Computed values

[r2SCAN] Ti2MnIr2NiAl2 (P-4m2), Pt-on-Ir substitution (site 1 of 2), substituted fraction x = 1/8: energy of substitution = 0.1 eV
[HSE06] MnIr3Al2 (P-3m1), Hg-on-Al substitution, substituted fraction x = 1/12: N(E) within ~0.4 eV of EF = 0.211 states/eV per atom, spin polarisation near the Fermi level = 36.40 %, maximum local spin moment = 4.141 μ_B
[PBEsol] HfCrPt6 (P4/mmm): a = 3.931 Å, lattice parameter c = 7.855 Å
[LDA] Cu2Sn3 (P63/mmc), (0001) surface, 12.6 Å film: N(E) within ~0.2 eV of EF = 0.504 states/eV per atom